Computed values

RuV7 (I4/mmm) / DFT (PBEsol) / electronic density of states near the Fermi level (within about 0.2 eV): 1.077 states/eV per atom / Hill-averaged shear modulus GH: 60.86 GPa / VRH Young's modulus: 167.2 GPa / C11: 294.5 GPa / C12: 204.6 GPa / C13: 159.6 GPa
ordered InTe0.5Se0.25S0.25 (R3m), +2.25% biaxial strain in the (0001) plane, other dimensions held / HSE06+D3 / calculated minimum direct band gap: 0.776 eV / strain-induced change in total energy: 7.944 meV/atom / mean in-plane stress (negative in compression): 1.639 GPa
TaGeW2Si2 (Amm2), at 5 GPa / DFT (r2SCAN) / electronic density of states near the Fermi level (within about 0.2 eV): 0.537 states/eV per atom
PbIn6Sr2 (P-3m1) / DFT (LDA) (remark: doubtful: it includes the strain energy of another functional's geometry) / E_form: -0.34 eV per atom
wurtzite-stannite HgAg2GeS4 / MACE-MPA-0 (machine-learned potential) (remark: without LO-TO splitting) / top zone-centre optical mode: 338 cm-1
SrK6F8 (R-3) / HSEsol / calculated minimum direct band gap: 7.428 eV
AlGa4BAs6 (P3m1) / hybrid DFT (HSE06) / calculated VBM–CBM gap: 0.71 eV
CS2 (Pbcn) / DFT (LDA) / effective mass of electrons: 0.99 m_e
ordered SrMg0.25Zn0.75 (Cmmm) / DFT (PBEsol) / volume: 29.5 A^3/atom
Ag6AsPSe8 (Pm) / MS0 (remark: doubtful: it includes the strain energy of another functional's geometry) / E_form: -0.07 eV per atom
HfSc5N6 (C2/m) / TM / electronic density of states near the Fermi level (within about 0.4 eV): 0.124 states/eV per atom
COSe (R3m), +4.5% biaxial strain in the (10-10) plane / DFT (LDA) / calculated minimum direct band gap: 3.675 eV
In5AgCu3 (I-4m2) / BEEF-vdW / electronic density of states near the Fermi level (within about 0.2 eV): 0.323 states/eV per atom
Cu7W6 (R-3m), +3% uniaxial strain along [1-100] / EAM (force field) / volume: 14.0 A^3/atom
PbBeNa2P2 (P3m1), -3% biaxial strain in the (0001) plane, other dimensions held / DFT (LDA) / strain-induced change in total energy: 18.64 meV/atom / mean in-plane stress (negative in compression): -5.007 GPa
IrBa4O6 (R-3c) / HSEsol / net spin moment: 0.09 Bohr magnetons per atom